formula & space group & theory & result \\
\hline
CsMnSe₂ & C2/c & r2SCAN+rVV10 & number of 5p electrons per cesium atom in filled states 6.0; DOS-weighted average of E − E_VBM over occupied Cs 5p states -8.33 eV; number of 3d electrons per manganese atom in filled states 5.4; DOS-weighted average of E − E_VBM over occupied Mn 3d states -2.67 eV; number of 4p electrons per selenium atom in filled states 4.8; DOS-weighted average of E − E_VBM over occupied Se 4p states -2.15 eV \\
LaSc3Ni8 & P3m1 & r²SCAN & number of 3d electrons per nickel atom in filled states 8.8; occupied Ni 3d band center relative to the Fermi level -1.98 eV \\
BaPd₃Ge₂ & P6/mmm & r²SCAN & number of 4p electrons per germanium atom in filled states 3.0; occupied Ge 4p band center relative to the Fermi level -3.57 eV \\
C₁₄H₁₈N₄Se₂ & P-1 & r2SCAN+rVV10 & number of 2p electrons per carbon atom in filled states 2.8; DOS-weighted average of E − E_VBM over occupied C 2p states -5.41 eV; number of 1s electrons per hydrogen atom in filled states 0.7; DOS-weighted average of E − E_VBM over occupied H 1s states -5.79 eV; number of 2p electrons per nitrogen atom in filled states 3.3; DOS-weighted average of E − E_VBM over occupied N 2p states -4.22 eV \\
Rb₂WClF₆ & P1 & r2SCAN+U & number of 4p electrons per rubidium atom in filled states 6.0; DOS-weighted average of E − E_VBM over occupied Rb 4p states -9.28 eV; number of 5d electrons per tungsten atom in filled states 2.9; DOS-weighted average of E − E_VBM over occupied W 5d states -5.77 eV; number of 3p electrons per chlorine atom in filled states 5.8; DOS-weighted average of E − E_VBM over occupied Cl 3p states -0.48 eV \\
Sc4Pd2InGa & R-3m & r²SCAN & number of 3d electrons per scandium atom in filled states 1.8; occupied Sc 3d band center relative to the Fermi level -2.01 eV; number of 4d electrons per palladium atom in filled states 9.3; occupied Pd 4d band center relative to the Fermi level -3.38 eV; number of 5s electrons per indium atom in filled states 1.3; occupied In 5s band center relative to the Fermi level -6.08 eV \\
Ag₂CrBr₆ & P-1 & r2SCAN+U+rVV10 & number of 4d electrons per silver atom in filled states 9.8; occupied Ag 4d band center relative to the Fermi level -2.90 eV; number of 3d electrons per chromium atom in filled states 4.5; occupied Cr 3d band center relative to the Fermi level -2.87 eV; number of 4p electrons per bromine atom in filled states 5.4; occupied Br 4p band center relative to the Fermi level -2.64 eV \\
Y₂CoMnO₆ & P2₁/c & r2SCAN+U & number of 4d electrons per yttrium atom in filled states 1.2; DOS-weighted average of E − E_VBM over occupied Y 4d states -3.47 eV; number of 3d electrons per cobalt atom in filled states 7.1; DOS-weighted average of E − E_VBM over occupied Co 3d states -2.70 eV; number of 3d electrons per manganese atom in filled states 4.8; DOS-weighted average of E − E_VBM over occupied Mn 3d states -4.22 eV \\
Na4Li5(BO3)3 & C2/c & r²SCAN & number of 2p electrons per boron atom in filled states 1.1; DOS-weighted average of E − E_VBM over occupied B 2p states -4.08 eV; number of 2p electrons per oxygen atom in filled states 5.2; DOS-weighted average of E − E_VBM over occupied O 2p states -2.38 eV \\
K₂TiTe₂Se & P-1 & r2SCAN+rVV10 & number of 3p electrons per potassium atom in filled states 6.0; DOS-weighted average of E − E_VBM over occupied K 3p states -13.46 eV; number of 3d electrons per titanium atom in filled states 2.7; DOS-weighted average of E − E_VBM over occupied Ti 3d states -1.75 eV; number of 5s electrons per tellurium atom in filled states 1.8; DOS-weighted average of E − E_VBM over occupied Te 5s states -9.65 eV \\
TiRhCuZn & I-4m2 & r²SCAN & number of 3d electrons per titanium atom in filled states 3.0; occupied Ti 3d band center relative to the Fermi level -2.41 eV; number of 4d electrons per rhodium atom in filled states 8.5; occupied Rh 4d band center relative to the Fermi level -3.16 eV; number of 3d electrons per copper atom in filled states 9.7; occupied Cu 3d band center relative to the Fermi level -3.82 eV \\
Y2ScRuGa3Ge2 & Amm2 & r²SCAN & number of 4d electrons per yttrium atom in filled states 2.1; occupied Y 4d band center relative to the Fermi level -2.65 eV; number of 3d electrons per scandium atom in filled states 1.7; occupied Sc 3d band center relative to the Fermi level -2.00 eV; number of 4d electrons per ruthenium atom in filled states 7.5; occupied Ru 4d band center relative to the Fermi level -1.94 eV \\
Cs2BaTa2O7 & I4/mmm & r²SCAN & number of 5p electrons per cesium atom in filled states 5.9; DOS-weighted average of E − E_VBM over occupied Cs 5p states -7.09 eV; number of 5p electrons per barium atom in filled states 5.9; DOS-weighted average of E − E_VBM over occupied Ba 5p states -10.12 eV; number of 5d electrons per tantalum atom in filled states 2.4; DOS-weighted average of E − E_VBM over occupied Ta 5d states -3.38 eV \\
YRhZn & Pnma & r²SCAN & number of 4d electrons per yttrium atom in filled states 2.1; occupied Y 4d band center relative to the Fermi level -2.47 eV; number of 4d electrons per rhodium atom in filled states 8.7; occupied Rh 4d band center relative to the Fermi level -2.37 eV; number of 3d electrons per zinc atom in filled states 10; occupied Zn 3d band center relative to the Fermi level -7.25 eV \\
Ta₆FeSn₂ & P-62m & r²SCAN & number of 5d electrons per tantalum atom in filled states 4.1; occupied Ta 5d band center relative to the Fermi level -2.31 eV; number of 3d electrons per iron atom in filled states 6.8; occupied Fe 3d band center relative to the Fermi level -2.32 eV; number of 5s electrons per tin atom in filled states 1.2; occupied Sn 5s band center relative to the Fermi level -8.80 eV \\
NiVF₆ & P-1 & r2SCAN+U & number of 3d electrons per nickel atom in filled states 8.1; DOS-weighted average of E − E_VBM over occupied Ni 3d states -2.78 eV; number of 3d electrons per vanadium atom in filled states 2.7; DOS-weighted average of E − E_VBM over occupied V 3d states -4.04 eV; number of 2p electrons per fluorine atom in filled states 5.6; DOS-weighted average of E − E_VBM over occupied F 2p states -4.24 eV \\
Pt₄Cu₇ & P-1 & r²SCAN & number of 5d electrons per platinum atom in filled states 9.2; occupied Pt 5d band center relative to the Fermi level -3.34 eV; number of 3d electrons per copper atom in filled states 9.8; occupied Cu 3d band center relative to the Fermi level -2.61 eV \\
ScCu₄Zn₄ & I4/mmm & r²SCAN & number of 3d electrons per scandium atom in filled states 2.2; occupied Sc 3d band center relative to the Fermi level -2.09 eV; number of 3d electrons per copper atom in filled states 9.8; occupied Cu 3d band center relative to the Fermi level -3.30 eV; number of 3d electrons per zinc atom in filled states 10; occupied Zn 3d band center relative to the Fermi level -7.65 eV \\
Zr2Cu2In & Cmmm & r²SCAN & number of 4d electrons per zirconium atom in filled states 3.2; occupied Zr 4d band center relative to the Fermi level -1.99 eV; number of 3d electrons per copper atom in filled states 9.6; occupied Cu 3d band center relative to the Fermi level -3.60 eV; number of 5s electrons per indium atom in filled states 1.2; occupied In 5s band center relative to the Fermi level -6.08 eV \\
C₁₂H₁₉NO₇ & P2₁ & r2SCAN+rVV10 & number of 2p electrons per carbon atom in filled states 2.6; DOS-weighted average of E − E_VBM over occupied C 2p states -5.33 eV; number of 1s electrons per hydrogen atom in filled states 0.7; DOS-weighted average of E − E_VBM over occupied H 1s states -5.34 eV; number of 2p electrons per oxygen atom in filled states 4.5; DOS-weighted average of E − E_VBM over occupied O 2p states -3.57 eV \\
WPt₁₂Sn₃ & P4/mmm & r²SCAN & number of 5p electrons per tin atom in filled states 2.5; occupied Sn 5p band center relative to the Fermi level -5.64 eV \\
U2CmO6 & Cc & r2SCAN+U & number of 6d electrons per uranium atom in filled states 1.4; DOS-weighted average of E − E_VBM over occupied U 6d states -5.42 eV; number of 5f electrons per uranium atom in filled states 2.6; DOS-weighted average of E − E_VBM over occupied U 5f states -2.09 eV; Cm 6d orbital occupancy per atom 1.1; ε_6d − E_VBM (Cm, occupied states) -4.72 eV \\
Cu3PSe4 & P-43m & r²SCAN & number of 3d electrons per copper atom in filled states 9.7; occupied Cu 3d band center relative to the Fermi level -2.35 eV; number of 3p electrons per phosphorus atom in filled states 2.9; number of 4p electrons per selenium atom in filled states 4.6; occupied Se 4p band center relative to the Fermi level -3.98 eV \\
Pb₈Ti₈O₂₃ & Pm & r2SCAN+U & number of 6s electrons per lead atom in filled states 1.8; DOS-weighted average of E − E_VBM over occupied Pb 6s states -7.76 eV; number of 6p electrons per lead atom in filled states 1.0; DOS-weighted average of E − E_VBM over occupied Pb 6p states -5.50 eV; number of 3d electrons per titanium atom in filled states 2.0; DOS-weighted average of E − E_VBM over occupied Ti 3d states -5.60 eV \\
Bi₂Cu₂ScO₄Se₂ & I4/mmm & r2SCAN+rVV10 & number of 3d electrons per scandium atom in filled states 1.1; occupied Sc 3d band center relative to the Fermi level -4.11 eV; number of 2p electrons per oxygen atom in filled states 5.0; occupied O 2p band center relative to the Fermi level -3.85 eV; number of 4p electrons per selenium atom in filled states 4.8; occupied Se 4p band center relative to the Fermi level -3.41 eV \\
C10H16N4O7Zn & P-1 & r2SCAN+rVV10 & number of 2p electrons per nitrogen atom in filled states 4.3; DOS-weighted average of E − E_VBM over occupied N 2p states -5.42 eV; number of 1s electrons per hydrogen atom in filled states 0.5; DOS-weighted average of E − E_VBM over occupied H 1s states -6.35 eV; number of 3d electrons per zinc atom in filled states 10; DOS-weighted average of E − E_VBM over occupied Zn 3d states -4.12 eV \\
TiW & Amm2 & r²SCAN & number of 3d electrons per titanium atom in filled states 2.9; occupied Ti 3d band center relative to the Fermi level -1.47 eV; number of 5d electrons per tungsten atom in filled states 5.1; occupied W 5d band center relative to the Fermi level -2.12 eV \\
Cs₇O & P-6m2 & r²SCAN & number of 5p electrons per cesium atom in filled states 6.0; occupied Cs 5p band center relative to the Fermi level -10.97 eV; number of 2p electrons per oxygen atom in filled states 5.4; occupied O 2p band center relative to the Fermi level -2.02 eV \\
C₇H₇NS₄W & P-1 & r2SCAN+rVV10 & number of 2p electrons per nitrogen atom in filled states 3.6; DOS-weighted average of E − E_VBM over occupied N 2p states -5.50 eV; number of 1s electrons per hydrogen atom in filled states 0.7; DOS-weighted average of E − E_VBM over occupied H 1s states -6.04 eV; number of 5d electrons per tungsten atom in filled states 4.5; DOS-weighted average of E − E_VBM over occupied W 5d states -3.03 eV \\
C₂₆H₃₂N₁₀NiS₂ & P-1 & r2SCAN+rVV10 & number of 3d electrons per nickel atom in filled states 8.3; DOS-weighted average of E − E_VBM over occupied Ni 3d states -1.50 eV; number of 2p electrons per carbon atom in filled states 2.8; DOS-weighted average of E − E_VBM over occupied C 2p states -5.40 eV; number of 2p electrons per nitrogen atom in filled states 3.4; DOS-weighted average of E − E_VBM over occupied N 2p states -5.03 eV \\
Y₂CoZnC & P4/mmm & r²SCAN & number of 2p electrons per carbon atom in filled states 3.4; occupied C 2p band center relative to the Fermi level -3.56 eV \\
Sr₂IrZn₂ & C2/m & r²SCAN & number of 5d electrons per iridium atom in filled states 8.8; occupied Ir 5d band center relative to the Fermi level -2.03 eV; number of 3d electrons per zinc atom in filled states 10; occupied Zn 3d band center relative to the Fermi level -7.27 eV \\